Simulation summary

Within DFT-r2SCAN, Zr4Co2Ga5 (P2/m) is found to have a density of states at the Fermi level of 0.45 per eV per atom.

Ca4RhSn8 (No. 25) was studied in DFT-r2SCAN, where its Ca 3d projected DOS at the Fermi level (states/eV per Ca atom) equals 0.39, its Rh 4d projected DOS at the Fermi level (states/eV per Rh atom) equals 0.52, its Sn 5s projected DOS at the Fermi level (states/eV per Sn atom) equals 0.061 and its Sn 5p projected DOS at the Fermi level (states/eV per Sn atom) equals 0.45.